DFT-HSE06 run on BaAg₂As₄ [Fddd, orthorhombic] finished: formation energy from the elements = -0.3 eV atom⁻¹
vdW-DF3-opt1 run on Cd₃Hg₃S₂Se₄ [P3m1, trigonal] finished: formation energy from the elements = -0.4 eV atom⁻¹
SCAN0 run on KLiBeTe₂ [P3m1, trigonal] finished: theoretical Eg = 3.3 eV
DFT-HSE06 run on HgIn₄Sb₄S [R3m, rhombohedral] finished: formation energy from the elements = -0.2 eV atom⁻¹
rSCAN run on Ti₄RuPtSi₄ [C2/m, monoclinic] finished: density of electronic states g(E) within roughly 0.4 eV on either side of the Fermi level = 0.690 states/eV per atom
DFT (LDA) run on BSi₂P [I-42d, tetragonal] (remark: doubtful: it includes the strain energy of another functional's geometry) finished: formation energy from the elements = -0.2 eV atom⁻¹
rSCAN run on CaS [P63/mmc] finished: theoretical Eg = 3.1 eV; vs observed: CaS (phase not stated): band gap 4.43 eV (2 K, indirect, X-Γ)
PBEsol0 run on ordered Hf₀.₂Ti₀.₈S₂ [C2/m, monoclinic], under biaxial strain of +1.6% in the (001) plane, other dimensions fixed finished: theoretical Eg = 1.6 eV
DFT-PBEsol run on MgZn2S2Se [P3m1] finished: formation energy from the elements = -1.0 eV atom⁻¹
DFT-PBEsol run on NbTaW4 [Cmmm] finished: formation energy from the elements = -0.1 eV atom⁻¹
DFT-HSE06 run on Y₂NiZnC [P4/mmm, tetragonal] finished: elastic stiffness c33 = 212.0 GPa, elastic stiffness c44 = 44.12 GPa, Poisson's ratio (Voigt–Reuss–Hill average) = 0.317, longitudinal wave velocity of the polycrystalline aggregate = 5.234 km s⁻¹, aggregate shear-wave velocity VS = 2.708 km s⁻¹, ΘD (elastic) = 343.6 K
DFT-PBEsol run on SnSi6C7 [R3m] finished: directionally averaged hole effective mass (harmonic mean) = 0.610 mₑ, shear modulus (VRH average) = 159.8 GPa, Hill-averaged Young's modulus = 380.3 GPa, elastic stiffness c11 = 438.0 GPa, elastic stiffness c12 = 106.4 GPa